Computed values

Formula & Space group & System & Theory & Remark & Result & experiment \\
\hline
Zn$_{2}$ScSbSO$_{5}$ & P1 & - & r²SCAN+rVV10 & - & formation energy -2.0 eV per atom & - \\
Ag$_{3}$Mg$_{2}$BiO$_{6}$ (silver magnesium bismuth oxide) & C2/m & - & HISS+SOC & - & volume 13 Å³ per atom & - \\
Hf$_{2}$ZrS$_{6}$ (hafnium zirconium sulfide) & Cm & - & vdW-DF & - & volume 23 Å³ per atom & - \\
SnPb$_{2}$STe$_{2}$ & P3m1 & - & PET-OMat-S (machine-learned potential) & - & formation energy -0.4 eV per atom & - \\
GaAl5P3Sb3 & Pmm2 & - & r2SCAN & - & longitudinal speed of sound in a polycrystal 5.779 km/s; transverse speed of sound in a polycrystal 3.330 km/s; elastic Debye temperature 379.0 K & - \\
RuPt$_{4}$ intermetallic & I4/m & - & MACE-MPA-0 (machine-learned potential) & - & bulk modulus 276 GPa & - \\
cubic ZrN & - & under +4.5% shear between [001] and [110] & rSCAN & - & density of states within about 0.2 eV of the Fermi level 0.316 states/eV per atom; mean Fermi velocity 10.33 10⁵ m/s; shear stress 5.336 GPa & - \\
In$_{6}$PSb$_{5}$ & C222 & - & GAM & - & lowest optical phonon at the zone centre (negative if imaginary) 41.49 cm⁻¹ & - \\
Cs$_{2}$PdF$_{6}$ (cesium palladium fluoride) & P$\bar{3}$m1 & 5 GPa & r2SCAN & without LO-TO splitting & highest zone-center phonon 597 cm⁻¹ & - \\
Sr$_{2}$CuO$_{3}$ (strontium copper oxide) & Immm & - & OFR2 & - & density of states within about 0.4 eV of the Fermi level 0.123 states/eV per atom & - \\
chalcopyrite MgGeP$_{2}$ & - & under +2.25% shear between [100] and [001] & LC-ωPBE+SOC & - & computed band gap 6.3 eV & unstrained MgGeP2 (sphalerite, F-43m): band gap 2.0 eV \\
B$_{5}$P$_{3}$NSb & R3m & - & PET-OMat-S (machine-learned potential) & - & formation energy 0.0 eV per atom & - \\